Computed values

Within r2SCAN+U, CuV$_2$O$_6$ [P$\bar{1}$, no. 2] is found to have a frequency of the lowest-lying optical mode of 106 cm^-1.

Within r2SCAN meta-GGA, weberite-type Gd$_3$NbO$_7$ [Cmcm, no. 63] is found to have a frequency of the lowest-lying optical mode of -58 cm^-1.